First-principles data

compound & space group & case & method & result \\
\hline
α-PbO2-type germania & Pbcn, #60 & -3% biaxial strain in the (010) plane, other dimensions held & PBEsol & elastic strain energy 33.23 meV/atom; average in-plane stress (tensile positive) -19.88 GPa \\
ordered In$_{0.2}$Al$_{0.8}$P$_{0.8}$Sb$_{0.2}$ & R3m, #160 & +3% biaxial strain in the (0001) plane & HSE06 & unit cell dimension a 4.144 Å; cell length c 48.64 Å; volumetric mass density 3.226 g/cc; average nearest-neighbour interatomic distance 2.407 Å; minimum first-shell distance around Sb 2.597 Å; distance from Sb to its farthest first-shell neighbor 2.807 Å \\
zinc metastannate (ZnSnO$_{3}$) & R32, #155 & - & r²SCAN & E$_{f}$ -1.7 eV per atom \\
SnHg$_{3}$S$_{4}$ & Amm2, #38 & - & PBEsol & near-Fermi-level density of states (DOS, window half-width ≈ 0.4 eV) 0.207 states/eV per atom; energy per atom referenced to the I$\bar{4}$2m atomic arrangement 11.23 meV/atom \\